DFT results

| compound | symmetry | theory | DOS near E$_{F}$ (about ±0.2 eV) [states/eV per atom] | spin polarization near the Fermi level [%] | largest on-site spin moment [Bohr magnetons] |
|---|---|---|---|---|---|
| PtCo$_{2}$PdNi$_{4}$ | #47 | GGA-PBEsol | 1.444 | -76.10 | 1.785 |